{"formula": "α-Al2O3", "sg": "R-3c", "case": "Si on Al's site next to Zr on Al's site, charge +1, spin 1/2, about C1 symmetry, nucleus: Al with 6 O at 1.84 to 1.98 Å, 3.66 Å from the atom with the most spin", "xc": "HSE", "remark": "this charge is never the stable one; the sign means little, as η is near 1", "²⁷Al nuclear quadrupole coupling constant (NQCC) [MHz]": -2.60, "η": 0.92}
{"formula": "w-AlN", "case": "nearest-neighbor Mg_Al–Sc_Al pair, charge 0, spin 1/2, about Cs symmetry, nucleus: Al with 4 N at 1.87 to 1.90 Å, 1.9 Å from the atom with the most spin", "xc": "r2SCAN on HSE06 geometries", "²⁷Al nuclear quadrupole coupling constant (NQCC) [MHz]": 5.01, "Voronoi spin population of the atom [electrons]": -0.006}
{"formula": "3C-CSi", "sg": "#216", "case": "nearest-neighbor Al_Si–B_C pair, 3C polytype, charge -1, spin 1/2, about C3v symmetry, nucleus: Al with 3 C at 1.96 Å and 1 B at 2.13 Å, part of the defect, 2.13 Å from the atom with the most spin", "xc": "DD-PBE0 on HSE06 geometries", "²⁷Al nuclear quadrupole coupling constant (NQCC) [MHz]": 10.8, "Voronoi spin population of the atom [electrons]": 0.145}
{"formula": "β-Ga2O3", "case": "nearest-neighbor Al_Ga–Fe_Ga pair, charge 0, spin 5/2, on the Ga site with 6 O at a mean 2.00 Å and the Ga site with 6 O at a mean 2.00 Å, about C1 symmetry, nucleus: Al with 6 O at 1.89 to 2.00 Å, part of the defect, 3.03 Å from the atom with the most spin", "xc": "PBEsol on HSE06 geometries", "²⁷Al nuclear quadrupole coupling constant (NQCC) [MHz]": 2.18, "Voronoi spin population of the atom [electrons]": 0.004}
{"formula": "ordered Hf0.5Zr0.5O2", "sg": "#7", "case": "nearest-neighbor Al_Zr–N_O pair, polar orthorhombic phase, Hf and Zr in alternate (001) planes, charge +1, spin 1/2, on the O site with 1 Hf and 2 Zr at a mean 2.11 Å, about C1 symmetry, nucleus: Al with 4 O at 1.81 to 2.01 Å and 1 N at 1.93 Å, part of the defect, 1.93 Å from the atom with the most spin", "xc": "PBEsol on HSE06 geometries", "²⁷Al nuclear quadrupole coupling constant (NQCC) [MHz]": -9.67, "Voronoi spin population of the atom [electrons]": -0.003}
{"formula": "hexagonal BN", "case": "nearest-neighbor Al_B–B_N pair, at the measured lattice, charge +1, spin 1/2, about Cs symmetry, nucleus: Al with 3 N at 1.77 to 1.99 Å, part of the defect, 2.19 Å from the atom with the most spin", "xc": "HSE", "remark": "the sign means little, as η is near 1", "²⁷Al nuclear quadrupole coupling constant (NQCC) [MHz]": 15.8, "η": 0.90}